Calculated properties

Co3Zn2 [R-3m], spins ferromagnetic | DFT-LDA | total magnetic moment per atom 0.81 μ_B/atom
tetragonal O4 Ta1 V1 [#113], lattice parameters set to TaNbO₄ values | DFT-LDA | total magnetic moment per atom 0.32 μ_B/atom
trigonal Cr1 La1 O6 Te1 [#149] | r2SCAN meta-GGA | total magnetic moment per atom 0.33 μ_B/atom
orthorhombic B2 Co1 Fe3 [#42], ε_biax = +1.6% in the (010) plane | DFT (PBEsol) | total magnetic moment per atom 0.96 μ_B/atom
cubic Cr2 O4 Zn1 [#227], ε_biax = -1.2% in the (001) plane | r2SCAN meta-GGA (remark: not the ground state) | total magnetic moment per atom 0.86 μ_B/atom
trigonal Cl6 Hf1 Ti1 [#149], under 3 GPa | DFT-LDA | total magnetic moment per atom 0.24 μ_B/atom
tetragonal Cr1 Mn1 O2 [#141] | DFT (PBE) | total magnetic moment per atom 2.12 μ_B/atom
Mo11Fe2Ni13 [R-3m] | DFT (PBE) | total magnetic moment per atom 0.18 μ_B/atom
hexagonal close-packed Ni | DFT (PBEsol) | total magnetic moment per atom 0.62 μ_B/atom [observed: Ni (fcc, Fm-3m): saturation moment per atom = 0.61 μB (298 K)]
TaNbMo3Mn [R3m] | DFT-LDA | total magnetic moment per atom 0.15 μ_B/atom
hexagonal Fe1 Nb1 Se4 [#187] | DFT-LDA | total magnetic moment per atom 0.25 μ_B/atom
trigonal Co1 Ir2 Ru3 [#164], uniaxial strain ε = +0.75% along [0001] | PW91 | total magnetic moment per atom 0.23 μ_B/atom
tetragonal Fe1 Nb1 O6 Sr2 [#123] | HSE03 | total magnetic moment per atom 0.49 μ_B/atom
rhombohedral Co1 Hf2 Ni1 Si2 [#160], uniaxial strain ε = -0.5% along [0001] | DFT (PBEsol) | total magnetic moment per atom 0.09 μ_B/atom
Co3GeSnS2 [R-3m], spins ferromagnetic | DFT (PBEsol) | total magnetic moment per atom 0.07 μ_B/atom
A15 V₃Ga, ferromagnetic | r2SCAN meta-GGA | total magnetic moment per atom 0.48 μ_B/atom